Computed values

Within r²SCAN, Pd5Cu4Ag (No. 123) is found to have a volume-normalised absorption cross-section of a small spherical particle in water over 400–700 nm of 20 μm²/μm³ and a volume-normalised absorption cross-section of a small spherical particle in water over 700–1350 nm of 5.3 μm²/μm³.
Cu2SnTe4 (I-42m) was studied in r2SCAN+rVV10, where its Vzz at the Te nucleus equals 33.6 ×10²¹ V/m² and its ηQ(Te) equals 0.18.